Simulation summary

We ran PW6B95-D3(BJ)//ωB97X-D3(BJ) on the homogeneous gas-phase ligand exchange Ta(N(CH3)2)5 + SiH2Cl2 → Ta(N(CH3)2)4Cl + SiH2ClN(CH3)2 (remark: not checked against measurements) and found that its relative enthalpy ΔH of the singlet TS in step 1 of 2 at 298 K (separated reactants as zero) is 1.0 kJ/mol. When the exchange reaction SnCl4(g) + BBr3(g) → SnBrCl3(g) + BBr2Cl(g) is calculated with CCSD(T)//ωB97X-D3(BJ) (remark: not checked against measurements; part of the path wasn't followed, so the barrier may be higher; its basis overbinds saddles with such heavy atoms, so the barrier is probably too low), the enthalpy of the singlet transition state relative to the separated reactants at 298 K is 45.7 kJ/mol.